Calculated properties

[transition-state theory on RPBE//r2SCAN+rVV10] slab of Si(110) whose top-layer atoms are each capped with one H, etch step (*Si)(*SiH)SiF2 + HF(g) + H2O(g) → (*Si)SiF3 + *SiH2 + H2O(g) (HF breaking the Si-Si chain bond, with H2O as the proton's relay; once the site has reacted with 1 HF), 1.25 nm² slab model (remark: r2SCAN+rVV10 missed its lab check on barriers; a lower path may exist): log10 of the elementary-step rate constant in s⁻¹ from the adsorbed state at T = 25 °C = -15.8, log10 of the elementary-step rate constant in s⁻¹ from the adsorbed state at T = 250 °C = -4.4
[transition-state theory on r2SCAN+rVV10] otherwise H-terminated Si(001)-(2×1), reaction F* + H* → HF(g) (recombinative desorption) at neighbouring atoms of two dimers in one row (Ge-F and Ge-H), lateral cell area of 2.36 nm² (remark: this method missed its lab check on barriers; a state with two lone dangling bonds may have a lower, spin-polarized form; the products lie above the transition state): log10 of the rate constant in s⁻¹ at 400 °C = -0.5, log10 of the rate constant in s⁻¹ at 600 °C = 2.6, log10 of the rate constant in s⁻¹ at 800 °C = 4.6, log10 of the rate constant in s⁻¹ at 1000 °C = 6.0
[transition-state theory on ωB97M-V//r2SCAN+rVV10 with a CCSD(T) cluster correction] amorphous SiO2 with 4.1×10¹⁴ OH/cm², reaction O-SiH(NMe2)2* + H2O → O-SiH(NMe2)(OH)* + HNMe2 (co-reactant's ligand exchange; following O-H* + SiH(NMe2)3 → O-SiH(NMe2)2* + HNMe2; the grafted Si is bonded to one O of the surface), lateral cell area of 1.45 nm² (remark: r2SCAN+rVV10 missed its lab check on barriers; a higher saddle may lie on the way; one patch of a glass that a learned potential made): log10 k_ads→TS (k in s⁻¹) at 300 °C = 9.3, log10 k_ads→TS (k in s⁻¹) at 400 °C = 9.9
[transition-state theory on RPBE//r2SCAN+rVV10] bilayer-stepped 4H-SiC(0001), otherwise H-saturated, reaction NH3(g) → NH2* + H* (dissociative adsorption; NH2 goes to the Si atom and H to the C atom) at an atom of a step's edge and a top atom bonded to it (bare C and bare Si), lateral cell area of 2.62 nm² (remark: r2SCAN+rVV10 missed its lab check on barriers): log10 k_ads→TS (k in s⁻¹) at 1100 °C = 10.7, log10 k_ads→TS (k in s⁻¹) at 1350 °C = 11.1, log10 k_ads→TS (k in s⁻¹) at 1600 °C = 11.3
[transition-state theory on rev-vdW-DF2//r2SCAN+rVV10] otherwise adsorbate-free Ge(111)-2×2 with adatoms, reaction Cl* + H* → HCl(g) (recombinative desorption) at an adatom and the nearest rest atom (Ge-Cl and Ge-H), lateral cell area of 1.66 nm² (remark: r2SCAN+rVV10 missed its lab check on barriers; the products lie above the transition state): log10 of the rate constant in s⁻¹ at 300 °C = 5.0, log10 of the rate constant in s⁻¹ at 400 °C = 6.3, log10 of the rate constant in s⁻¹ at 500 °C = 7.2
[transition-state theory on HSE06-D3(BJ)//r2SCAN+rVV10] β-Si3N4(10-10) substrate with reactive-site densities of 4.5 NH2/nm² and 4.5 NH/nm², reaction N-H* + Hf(NMe2)4 → N-Hf(NMe2)3* + HNMe2 (first ligand exchange), lateral cell area of 1.32 nm² (remark: r2SCAN+rVV10 missed its lab check on barriers): log10 k_ads→TS (k in s⁻¹) at 100 °C = 10.6, log10 k_ads→TS (k in s⁻¹) at 200 °C = 11.0, log10 k_ads→TS (k in s⁻¹) at 300 °C = 11.3, log10 k_ads→TS (k in s⁻¹) at 400 °C = 11.5
[transition-state theory on HSE06-D3(BJ)//r2SCAN+rVV10] amorphous InGaZnO4 with 6.9 OH per nm², reaction O-H* + SiHCl3 → O-SiHCl2* + HCl (first ligand exchange), 1.16 nm² cell (remark: r2SCAN+rVV10 missed its lab check on barriers; a higher saddle may lie on the way; one patch of a glass that a learned potential made; other bonds change too): log10 surface reaction rate constant (s⁻¹, from the adsorbed state, 100 °C) = 7.2, log10 surface reaction rate constant (s⁻¹, from the adsorbed state, 200 °C) = 8.4, log10 surface reaction rate constant (s⁻¹, from the adsorbed state, 300 °C) = 9.2, log10 surface reaction rate constant (s⁻¹, from the adsorbed state, 400 °C) = 9.8
[transition-state theory on r2SCAN+rVV10] clean InAs(110), reaction Mg (adatom) + In (top layer) → Mg (top layer) + In (adatom) (an adatom's exchange into the top layer), 1.57 nm² cell (remark: not checked against measurements): log10 of the rate constant in s⁻¹ at 400 °C = 5.4, log10 of the rate constant in s⁻¹ at 550 °C = 6.7, log10 of the rate constant in s⁻¹ at 700 °C = 7.6